crystal	symmetry	case	functional	remark	result
two-atom system of uncharged Br and Mo in free space	-	minimum-energy electronic state among those found	scalar-relativistic r²SCAN	-	HOMO level at 0.7 Å separation -3.59 eV; HOMO level at 0.8 Å separation -4.14 eV; HOMO level at 0.9 Å separation -4.32 eV; HOMO level at 1 Å separation -4.19 eV; HOMO level at 1.1 Å separation -3.75 eV; HOMO level at 1.2 Å separation -3.80 eV
regular network Si-O bond near the interface of a-SiO₂ with an a-La₂O₃ overlayer	-	2.7 Å into the amorphous SiO2 from interface 1, total charge 0, reaction: Si-O + a free H atom → Si• + H-O	HSE06 hybrid DFT	one path at one site in one model; an end point may not be fully relaxed; may include a change elsewhere in the stack; more than one step, with one saddle converged; not checked against measurements	energy of the transition state relative to the neutral site alone and a free H atom 0.35 eV
a-TiO₂ with a surface OH coverage of 4.1 per nm²	-	reaction O-[C6H11]* + Ru(EtCp)2 → O-Ru(EtCp)* + [C6H11]EtCp (Ru(EtCp)2 = bis(ethylcyclopentadienyl)ruthenium) at a full inhibitor layer of 3-hexyne (bound by hexyne + H* → C6H11*; 2.7 per nm²), less one molecule per cell,, cell footprint 1.46 nm²	optB88-vdW//r²SCAN+rVV10	not checked against measurements; an unconfirmed saddle; one patch of a glass that a learned potential made	transition-state energy referenced to the reactants at infinite separation 0.78 eV; activation energy from the adsorbed state 2.16 eV
diamond cubic Si	Fd-3m, No. 227	hydrogen-hydrogen pair (Hᵢ–Hᵢ), charge 0, nearly D2d symmetry, local vibrational mode: the 2nd highest of 4, mainly a rattling of the whole H2 molecule	PBEsol at r²SCAN's lattice	-	harmonic vibrational frequency (64-site supercell, single k-point) 723 cm^-1
Ru(Me-amd)2(CO)2 adsorbed on Ru(0001)	-	Me-amd: N,N'-dimethylacetamidinate	RPBE//rev-vdW-DF2	the same calculation in rev-vdW-DF2 missed its lab check	adsorption energy ΔE_ads (exothermic negative) -0.17 eV; formation energy relative to Ru(s), CH₄(g), NH₃(g), H₂O(g) and H₂(g) 15.07 eV
a-In-Ga-O (cation ratio In:Ga = 1:1)	-	O atom (bonded to 1 In and 2 Ga; 1.78 Å from the defect) at interstitial H (charge +1; as a hydroxyl; nearest metals In at 2.6 Å, In at 2.7 Å, Ga at 2.8 Å, In at 2.8 Å and Ga at 2.9 Å)	r2SCAN meta-GGA	such values missed their lab check; a learned potential made the glass	nuclear quadrupole coupling constant C_Q of ¹⁷O 4.23 MHz; η_Q 0.88
zinc-blende BP	F-43m	La on B's site, neutral, La relaxed off the site, 1e20 defects/cm³	HSE06 (partly with r²SCAN force constants) + T-matrix and Boltzmann transport	the same calculation in r2SCAN missed its lab check; from a small supercell, whose images affect the defect strongly; rough, as an atom is too loosely held to be harmonic; the force constants are rough	⟨τ_ph-def⁻¹⟩ at 1.5 THz (IFC perturbation only) 1.1 ns⁻¹; ⟨τ_ph-def⁻¹⟩ at 2 THz (IFC perturbation only) 14 ns⁻¹; ⟨τ_ph-def⁻¹⟩ at 3 THz (IFC perturbation only) 100 ns⁻¹; ⟨τ_ph-def⁻¹⟩ at 4 THz (IFC perturbation only) 37 ns⁻¹; ⟨τ_ph-def⁻¹⟩ at 6 THz (IFC perturbation only) 120 ns⁻¹; ⟨τ_ph-def⁻¹⟩ at 8 THz (IFC perturbation only) 150 ns⁻¹
amorphous indium gallium zinc oxide with an atomic ratio of In:Ga:Zn = 2:2:1	-	Ga atom (bonded to 4 O at 1.81 to 1.90 Å) (the higher in coupling of 2 such), non-defective cell, melt-quench realization 1	r²SCAN with semicore states	such values missed their lab check; a learned potential made the glass	⁷¹Ga quadrupolar coupling constant C_Q 17.8 MHz